When an MFM capacitor at V = 0 (film: Pca21 Hf$_{0.5}$Zr$_{0.5}$O$_{2}$ (001), both electrodes: Mo (110)) (8-cation-plane ordered alloy film, Mo (bcc) strained to match, abrupt contacts, up-polarized single-domain state, P vs. cubic fluorite, top contact with 1/6 added O per terminal cation) is calculated with r²SCAN+rVV10 (remark: not checked against measurements), the ΔΦ$_{Bn}$ (top interface, vs. stoichiometric interface) is 0.13 eV.
When the uptake of one C$_{6}$H$_{6}$O$_{2}$ molecule by [TaO(OH)$_{3}$(H$_{2}$O)$_{2}$](aq) to produce [Ta(C$_{6}$H$_{4}$O$_{2}$)(OH)$_{3}$(H$_{2}$O)](aq) with loss of 2 H$_{2}$O (ligand, in any protonation state: catecholate) is calculated with ωB97M-V/SMD//B3LYP-D4 with 12 explicit outer waters plus a DLPNO-CCSD(T) correction found without them (remark: not checked against measurements, and ωB97M-V/SMD's mean absolute error on binding constants is 1.8 log units), the logarithmic equilibrium constant log K at 25 °C is 2.4.